First-principles data

formula  symmetry  system  functional  remark  result
Ga4Se3STe2  Cm  -  PBEsol  -  ε∞ (isotropic average) 7.259; direction-averaged n(0) 2.694
BeCuGaSe3  Cm, no. 8  -  PBEsol  doubtful  ε∞ (isotropic average) 9.154; direction-averaged n(0) 3.026
BaSrBiTaO6  R3, no. 146  -  r2SCAN+D3(BJ)-ATM  -  ε∞ (isotropic average) 5.003; direction-averaged n(0) 2.237; extraordinary minus ordinary refractive index -0.043
Li2CdSiSe2Te2  Fmm2, no. 42  -  PBEsol  doubtful  ε∞ (isotropic average) 6.761; direction-averaged n(0) 2.600
NaScBi2O6  R3, no. 146  under biaxial strain of -1.5% in the (0001) plane  PBEsol  doubtful  ε∞ (isotropic average) 6.617; direction-averaged n(0) 2.572
Rb2SrCdAs2  P-4m2  -  PBEsol  doubtful  ε∞ (isotropic average) 8.681; lattice thermal conductivity at room temperature, averaged over x, y and z 0.762 W/m·K; κph(300 K) perpendicular to the c axis 0.838 W/m·K; κL,c(300 K) 0.610 W/m·K; average κL at room temperature (isotopically pure) 0.763 W/m·K; direction-averaged n(0) 2.946
Fr2YInI6  Fm-3m, no. 225  -  r2SCAN  -  ε∞ (isotropic average) 3.873; direction-averaged n(0) 1.968; extraordinary minus ordinary refractive index 0.000
Zn2PtO4  Cmmm, no. 65  -  LDA  doubtful  ε∞ (isotropic average) 5.454; direction-averaged n(0) 2.335
MgZnSeTe  Cc, no. 9  -  r2SCAN  -  ε∞ (isotropic average) 5.769; direction-averaged n(0) 2.402
CuAlSeS  Pm  -  r2SCAN+D4  -  ε∞ (isotropic average) 4.757; direction-averaged n(0) 2.181
CsInCl3  R-3, no. 148  -  r2SCAN+D3(BJ)-ATM  -  ε∞ (isotropic average) 3.637; direction-averaged n(0) 1.907
wurtzite-stannite Cu2CdSiS4  -  -  HLE16  -  ε∞ (isotropic average) 5.118; direction-averaged n(0) 2.262
SbInSe3  P21/m, no. 11  using the SbInS3 cell parameters  PBEsol  doubtful  ε∞ (isotropic average) 19.62; direction-averaged n(0) 4.429
RbBiSeTe  R3m, no. 160  -  PBEsol  doubtful  ε∞ (isotropic average) 10.54; direction-averaged n(0) 3.247
Ga4AlP3As2  R3m, no. 160  under biaxial strain of -3% in the (10-10) plane  PBEsol  doubtful  ε∞ (isotropic average) 10.85; direction-averaged n(0) 3.293
InGaAlPAs2  Cm, no. 8  -  PBEsol  doubtful  ε∞ (isotropic average) 11.51; direction-averaged n(0) 3.393